Simulation summary

Compound  System  Functional  Remark  Log10 of the zero-point-corrected reverse rate per second (at 125 °C)  Log10 of the zero-point-corrected reverse rate per second (at 400 °C)
a Si dangling bond (backed by three C) near the interface of nitrided SiO2 on the polar faces of 4H-SiC  0.7 Å into the 4H-SiC from interface 1, the Si face, (0001), of 4H-SiC against nitrided SiO2, total charge 0, reaction: Si-H + HCl → Si-Cl + H2  r²SCAN + transition-state theory with a kT/h prefactor  one path at one site in one model; the products have a lower arrangement; not checked against measurements  -1.0  4.9
Si2=N• dangling bond near the Si3N4/Si(001) interface  1.6 Å into the amorphous Si3N4 from interface 1, total charge +1, reaction: N-H → bare N + H in a nearby bond  r²SCAN + transition-state theory with a kT/h prefactor  one path at one site in one model; the bonds that change differ from those named; the products have a lower arrangement; a carrier stays in the bands, so the reacting atoms have another charge; not checked against measurements  5.9  9.0
O vacancy near the SiO2/Si0.75Ge0.25(110) interface, with Si0.75Ge0.25 strained to Si  0.1 Å into the Si0.75Ge0.25 from interface 1, total charge +1, reaction: Si-H-Si → Si-Si + H on a nearby anion  r²SCAN + transition-state theory with a kT/h prefactor  one path at one site in one model; the products have a lower arrangement; not checked against measurements  -3.6  3.4
a Si dangling bond (backed by three Si) near the interface of Al2O3 on Si(001)  0.9 Å into the Si from interface 1, the upper (001) face of Si against Al2O3, total charge +1, reaction: Si-H → bare Si + H in a nearby bond  HSE06 + transition-state theory with a kT/h prefactor  one path at one site in one model; the products have a lower arrangement; this method missed its lab check  8.1  10.3